Calculated properties

| Compound | Symmetry | Functional | E_form [eV per atom] | experimental value |
|---|---|---|---|---|
| t-lithium iron(III) oxide | No. 33 | r2SCAN+U | -1.94 | LiFeO2 (cubic, Fm-3m): formation enthalpy = -1.993 eV/atom (298 K) |
| rhombohedral AlLaF6 | No. 166 | r2SCAN meta-GGA | -4.15 | - |